Simulation summary

HSE06 predicts that a neutral Pt vacancy (next to 12 Pt) in Pt7Ag (Fm-3m) (32-atom cell) has a density of states within about 0.4 eV of the Fermi level of 0.814 states/eV per atom.
HSE06 predicts that V_Cr^{×} in LaZr2CrN4 (P2_1/m) (periodic cell with 32 atoms) has a density of states within about 0.4 eV of the Fermi level of 0.278 states/eV per atom.
HSE06 predicts that NbW2AlN4 (Pm) has a density of states within about 0.4 eV of the Fermi level of 0.229 states/eV per atom.
LDA predicts that a neutral Se-on-W antisite in TaWSe4 (P-6m2) (24-atom cell) has a density of states within about 0.4 eV of the Fermi level of 0.516 states/eV per atom.
r²SCAN+rVV10 gives Mn_Fe in BaFe2C2 (I4/mmm) (1 out of 10) a density of states within about 0.4 eV of the Fermi level of 0.742 states/eV per atom.
PBEsol gives Pt2CuAl (P4/mmm) a density of states within about 0.4 eV of the Fermi level of 0.214 states/eV per atom.
PBEsol gives Al_Ga (12-fold site) in UPtGa5 (P4/mmm) (Al doping level: 20%) (remark: not the ground state) a density of states within about 0.4 eV of the Fermi level of 0.980 states/eV per atom, a spin polarisation near the Fermi level of 32.98 %, a net spin moment of the cell of 0.715 μB and a largest spin moment on one atom of 0.678 μB.
r²SCAN+SOC gives ordered Hf0.25Ti0.75MoC2 (P2/m) a density of states within about 0.4 eV of the Fermi level of 0.321 states/eV per atom.
r2SCAN predicts that SrMgZnGe2 (F222) has a density of states within about 0.4 eV of the Fermi level of 0.281 states/eV per atom.
OFR2 gives Co substituting for Fe in EuFe4P12 (Im-3) (1 in 8) a density of states within about 0.4 eV of the Fermi level of 0.488 states/eV per atom, a spin polarisation near the Fermi level of 47.31 %, a net spin moment of the cell of 11.66 μB and a largest spin moment on one atom of 6.176 μB.
HSE06 predicts that tetragonal antiperovskite Cr3NAs has a density of states within about 0.4 eV of the Fermi level of 0.350 states/eV per atom, a spin polarisation near the Fermi level of 60.13 % and a largest spin moment on one atom of 3.162 μB.
PBEsol gives Pd_Pt in L12 CoPt3 (1 out of 24) a density of states within about 0.4 eV of the Fermi level of 1.323 states/eV per atom, a spin polarisation near the Fermi level of -44.57 %, a net spin moment of the cell of 21.74 μB and a largest spin moment on one atom of 1.922 μB.
HSE06 predicts that Cu3Sn2Bi (P6_3/mmc) has a density of states within about 0.4 eV of the Fermi level of 0.350 states/eV per atom.
PBEsol predicts that SrPd4Si (Pmma) has a density of states within about 0.4 eV of the Fermi level of 0.345 states/eV per atom.
optPBE-vdW predicts that NbMoAg2Al4 (Pmm2) has a density of states within about 0.4 eV of the Fermi level of 0.671 states/eV per atom.
PBEsol predicts that In_Al (next to 3 Ga, 2 Ge and 5 W) in W3GaAl3Ge2 (C2) (1 out of 9) has a density of states within about 0.4 eV of the Fermi level of 0.350 states/eV per atom.
PBEsol gives V_N^{×} (site 2 of 6) in Zr2Ti3NbN6 (Pmm2) (periodic cell with 48 atoms) a density of states within about 0.4 eV of the Fermi level of 0.405 states/eV per atom.
PBEsol gives V_Cr^{×} in CuCoCr4S8 (F-43m) (periodic cell with 28 atoms) (remark: doubtful) a density of states within about 0.4 eV of the Fermi level of 0.538 states/eV per atom, a spin polarisation near the Fermi level of 51.69 %, a net spin moment of the cell of 11.34 μB and a largest spin moment on one atom of 2.412 μB.
PBEsol gives nickel monosilicide (NiSi) (Pmmn) a density of states within about 0.4 eV of the Fermi level of 0.280 states/eV per atom, a shear modulus (Hill average) of 78.19 GPa, a Young's modulus (Hill average) of 206.1 GPa, a Poisson's ratio (Hill average) of 0.318, a longitudinal speed of sound in a polycrystal of 6.778 km/s and a transverse speed of sound in a polycrystal of 3.502 km/s. When NiSi (Pnma) is measured, the Young's modulus is 132 GPa (average in polycrystalline thin film).
AM05 gives Sb substituting for Sn (12-fold site) in Mn3Sn2Se2 (R-3m) (1 in 8) a density of states within about 0.4 eV of the Fermi level of 0.595 states/eV per atom, a spin polarisation near the Fermi level of -12.67 %, a net spin moment of the cell of 21.6 μB and a largest spin moment on one atom of 1.862 μB.
HSE06 gives V_In^{×} (next to 6 In and 8 Pd) in IrPd3In4 (P4/mmm) (periodic cell with 32 atoms) a density of states within about 0.4 eV of the Fermi level of 0.280 states/eV per atom.
HSEsol gives Ti_Nb in HfTaNb (P3m1) (1 out of 9) a density of states within about 0.4 eV of the Fermi level of 0.915 states/eV per atom.
HSEsol gives Ba8Pd3P (R-3m) a density of states within about 0.4 eV of the Fermi level of 0.647 states/eV per atom.
HSE06 predicts that Ge_Ga (site 1 of 2) in ordered Ba0.5Sr0.5GaAl (P4mm) (1 out of 8) has a density of states within about 0.4 eV of the Fermi level of 0.266 states/eV per atom.
r²SCAN+rVV10 gives As_Co in Co2HfSi2 (I4/mmm) (1 out of 10) a density of states within about 0.4 eV of the Fermi level of 0.509 states/eV per atom.
PBEsol gives Ca2YPt9 (C2/m) a density of states within about 0.4 eV of the Fermi level of 0.625 states/eV per atom.
r²SCAN+SOC predicts that P_Te in Sc4CuTe (P2_1/m) (P doping level: 25%) has a density of states within about 0.4 eV of the Fermi level of 0.956 states/eV per atom.
rMS-RPBEl predicts that Mo_Al in Ti2AlN MAX phase (1 out of 8) has a density of states within about 0.4 eV of the Fermi level of 0.457 states/eV per atom.
PBEsol gives ScHfPt4In2 (P-6m2) a density of states within about 0.4 eV of the Fermi level of 0.505 states/eV per atom.
optB88-vdW gives Nb3Te4 (P6_3/m) a density of states within about 0.4 eV of the Fermi level of 0.475 states/eV per atom.
MGGAC predicts that Ag8Al (I4/mmm) has a density of states within about 0.4 eV of the Fermi level of 0.269 states/eV per atom.
AM05 gives Mg2Rh6C (Fm-3m) a density of states within about 0.4 eV of the Fermi level of 0.779 states/eV per atom.